## PrMnSi2 (Cmcm)
r2SCAN results
formation energy: -0.64 eV atom⁻¹

## BaSr5Mg6 (Cmmm)
r2SCAN results
formation energy: -0.04 eV atom⁻¹

## PuP5 (P21/m)
r2SCAN results
formation energy: -0.56 eV atom⁻¹

## Na2NiOsO6 (P21/c)
r²SCAN+U results
formation energy: -1.44 eV atom⁻¹

## FeTa3(PO4)6 (R3)
r²SCAN+U results
formation energy: -2.71 eV atom⁻¹

## VRh3 (P63/mmc)
r2SCAN results
formation energy: -0.42 eV atom⁻¹

## CsCuZrTeSe2 (Cmcm)
r²SCAN+rVV10 results
formation energy: -1.20 eV atom⁻¹

## Ti2Ni2Pt (P4/mbm)
r2SCAN results
formation energy: -0.66 eV atom⁻¹

## CsLaSnBr6 (P312)
r²SCAN+rVV10 results
formation energy: -1.71 eV atom⁻¹

## IrPd4Pt4 (I4/mmm)
r2SCAN results
formation energy: 0.03 eV atom⁻¹

## Y8AuIn3 (P63mc)
r2SCAN results
formation energy: -0.55 eV atom⁻¹

## AgCuPdF6 (P42nm)
r²SCAN+U results
formation energy: -1.52 eV atom⁻¹

## Sn3GeBr8 (R-3m)
r²SCAN+rVV10 results
formation energy: -0.72 eV atom⁻¹

## Ni5Pd2Pt5 (C2/m)
r2SCAN results
formation energy: -0.07 eV atom⁻¹

## Sr6Ge2NS (P21/c)
r²SCAN+rVV10 results
formation energy: -1.01 eV atom⁻¹

## CuRhSe2 (P21/m)
r2SCAN results
formation energy: -0.32 eV atom⁻¹